Simulation summary

Crystal; Case; Functional; d(Rh–O) of the new bond in the first product [Å]; Mayer bond order of the first product's new rhodium–oxygen bond; Rh Hirshfeld charge (first product) [e]; Distance between the newly bonded H and O atoms in the second product [Å]; Mayer bond order of the new H-O bond in the second product
gas-phase protolysis Rh(acac)(cod) + CH3CH(CH3)OH → Rh(CH3CH(CH3)O)(cod) + Hacac; Hacac: acetylacetone (enol), acac: acetylacetonate, cod: 1,5-cyclooctadiene; ωB97X-D3(BJ); 1.97; 0.61; 0.33; 1.01; 0.86